Computed values

Formula & Space group & Case & Theory & Remark & Average electron effective mass [m0] \\
\hline
KNa4I5 & Immm & - & PBEsol & - & 0.27 \\
LiCd$_2$InSe$_4$ & I$\bar{4}$2m, No. 121 & biaxial ε$_∥$ = -1.5%, (001) plane & vdW-DF & - & 0.15 \\
C$_6$H$_4$ClNO & P2$_1$, No. 4 & - & r²SCAN+D3(BJ) & doubtful & 4.09 \\
CBrAs & R3m & - & HSE06+D3 & - & 1.16 \\
CSe & Pnma, No. 62 & - & HSE06+D3 & doubtful & 1.45 \\
HfZrPt2AlBi & I-4 & -1% uniaxial strain along [001] & PBEsol & - & 0.68 \\
Lu$_2$CCl$_2$ & R$\bar{3}$m, No. 166 & - & r²SCAN+D3(BJ) & - & 0.50 \\
Ba$_4$Ge$_3$O$_{10}$ & I4/mmm, No. 139 & - & r²SCAN & - & 0.30 \\
KLuTe2 & P63/mmc & - & PBEsol & - & 0.42 \\
In2Al4As3P3 & P3m1 & +1.5% biaxial strain in the (0001) plane & LDA & doubtful: the result may owe much to the strain of another method's geometry & 0.09 \\
K$_2$GeBr$_6$ & I4/m, No. 87 & - & HSE06 & - & 0.50 \\
C$_{10}$H$_{24}$Cu$_2$N$_4$O$_8$ & P$\bar{1}$, No. 2 & pressurized to 0.5 GPa & r²SCAN+D4 & not the ground state; doubtful & 5.18 \\
BiOF & R$\bar{3}$m, No. 166 & +4.5% [1$\bar{1}$00]/[0001] shear strain & rVV10 & - & 0.51 \\
CuZnGaSe$_3$ & Cc, No. 9 & - & r²SCAN & - & 0.09 \\
Pb$_2$ZrO$_2$Se$_2$ & I4/mmm, No. 139 & +1% [110] uniaxial strain & SOGGA & - & 0.24 \\
C$_{11}$H$_{15}$CuCl$_2$N$_2$O$_2$ & P1, No. 1 & pressurized to 4 GPa & LDA & doubtful & 3.10 \\